Compound & Symmetry & Case & Method & Calculated band gap [eV] \\
\hline
ZrTi5C6 & P-3m1, no. 164 & - & MS-B86bl & 0.00 \\
YPt3P & I4mm, no. 107 & - & r²SCAN+SOC & 0.00 \\
Ca2IrH5 & I4mm, no. 107 & on the lattice of Sr2IrH5 & N12-SX & 1.65 \\
In2AlNSb2 & P3m1, no. 156 & - & HSEsol & 0.00 \\
Cd4BiTeSBr & I-4m2, no. 119 & - & HSE06 & 0.00 \\
Y2LiSn & P4/mmm & - & HSE06 & 0.00 \\
Cs2K2Mg4SbAs3 & I4mm & +1.5% biaxial strain in the (001) plane & DD-r²SCANH & 2.11 \\
TaGe & P-6m2, no. 187 & - & HSE06 & 0.00 \\
TaWMoRh & P4mm, no. 99 & - & r2SCAN & 0.00 \\
MgZrRu4 & F-43m & - & BLYP & 0.00 \\
CsMg2Cd2P3 & P4mm & - & SCAN & 1.53 \\
Ta3Ti3N4 & P4mm, no. 99 & on the lattice of Ta3W3N4 & HSE06 & 0.00 \\